3-atom rhodium cluster on an unsupported MoS2 monolayer with one out of 16 upper-layer S atoms missing, non-reacted adsorption configuration by rev-vdW-DF2 (remark: the same calculation in r2SCAN+rVV10 missed its lab check) → energy of the heaped or upright form less the flat-lying form 1.86 eV
transition state of the gas-phase protolysis CoCp2 + HI → CoCpI + CpH, quartet path by ωB97X-D3(BJ) → modulus of the imaginary frequency ω‡ 84 cm^-1, Hirshfeld partial charge summed over the first reactant's atoms -0.01 e, total spin population on the atoms of the first reactant 2.96
the reaction CH3CHCHC* → CH2CHCHC* + H* on Ru(0001) by rev-vdW-DF2 (remark: not checked against measurements) → energy change of the surface reaction, each species adsorbed on its own -0.43 eV
near-interface oxygen vacancy in a-HfO2/a-SiO2, depth 2.7 Å in a-HfO2 from interface 1, site with 3 Hf bonds, Fermi level at the a-HfO2 valence-band maximum, referenced to O2 molecules by hybrid DFT (HSE06) (remark: one site in one model; not converged with the cell's size; not checked against measurements) → defect formation energy in charge state +1 2.16 eV
non-crystalline In-Ga oxide of metal composition In:Ga = 3:1, O atom (bonded to 2 In and 1 Ga; to 3 In and 1 Ga without the defect; 2.74 Å from the defect) at an O vacancy holding two H (charge +2; as one H on metal and a hydroxyl; the missing O was bonded to 2 In and 2 Ga; nearest metals Ga at 2.0 Å, In at 2.2 Å, Ga at 2.2 Å, In at 2.7 Å and Ga at 3.4 Å) by DFT (r2SCAN) (remark: such values missed their lab check; a learned potential made the glass) → C_Q(¹⁷O) -4.69 MHz, asymmetry η_Q of the quadrupole coupling tensor 0.79
amorphous SiO2 surface with OH at an areal density of 4.1 nm⁻², C atom (in C9H24HfN3; bonded to 2 H, N and C; one of 3 alike) of the adsorbed product of the step O-H* + Hf(NEtMe)4 → O-Hf(NEtMe)3* + HNEtMe, adsorption density 0.69 nm⁻² by r2SCAN on r2SCAN+rVV10 geometries (remark: one small patch, and a learned potential made the glass; the surface is metastable, as it has a lower form; the product may have lower forms) → initial-state Bader charge of C (no core hole) 0.41 e, q_Bader(C) with the core hole (hole charge included) -0.74 e, number of electrons gained by the adsorbate on core-hole formation from Bader analysis, which overestimates the charge transfer 0.07, initial-state C 1s CLS range over like atoms (max − min) 0.25 eV
Y,Si-codoped polar orthorhombic (Pca2_1) HfO2 with Y on 6.25% and Si on 3.12% of the cation sites and compensating vacancies on 1.56% of the O sites, unstressed, one Hf29Y2SiO63 SQS, uniform polarization inversion, SA-type oxygen displacement across the cation planes, Pbcm structure on the path by DFT (LDA) (remark: not checked against measurements) → switching barrier E_b 142.1 meV per formula unit, energy of the switched state relative to the initial state, with the dopant sites unchanged 10.0 meV per formula unit, P_s along c (ΔP/2) 70.3 μC/cm²
the gas-phase silylation Si(CH3)3(N(CH3)2) + SiH4 → CH3Si(CH3)2SiH3 + HN(CH3)2 by ωB97X-D3(BJ) → length of the reacting Si–N bond in the first reactant 1.74 Å, first-reactant Mayer bond order for the Si–N bond that undergoes reaction 1.07, Hirshfeld partial charge on the Si atom of the first reactant 0.41 e, second reactant's reacting H–Si bond length 1.48 Å, Mayer bond index for the H-Si bond that reacts in the second reactant 0.96